First-principles data

HSE06+D3(BJ) gives W replacing Hf near the interface of amorphous HfO2 on a single WS2 layer (7-coordinated site (all O) in amorphous HfO2, 2.2 Å away from interface 1) (remark: one site in one model; not converged with the cell's size; its depth differs with its charge; this method missed its lab check) a transition level above valence band of monolayer WS2 (+2/+1) of 1.76 eV, a transition level below conduction band of monolayer WS2 (+2/+1) of 0.31 eV, a transition level above valence band of amorphous HfO2 (+2/+1) of 3.03 eV and a transition level below conduction band of amorphous HfO2 (+2/+1) of 2.52 eV.